First-principles data

[DFT-r2SCAN] Li5AgO4 (Fddd): magnetic moment = 0.00 μ_B/atom
[DFT-r2SCAN] ZnSiO3 ilmenite: calculated density = 5.24 g cm⁻³, E_hull (compound itself excluded from the hull) = 115 meV atom⁻¹, energy of cohesion = 5.31 eV atom⁻¹ [expt.: density = 5.253 g/cm³ (ilmenite, X-ray density, powder X-ray diffraction)]
[DFT-r2SCAN] MgGa2Te4 (Pc), (101) slab: surface energy γ = 0.38 J m⁻²
[DFT-r2SCAN] HfZr2As3 (I4/mmm): magnetic moment = 0.00 μ_B/atom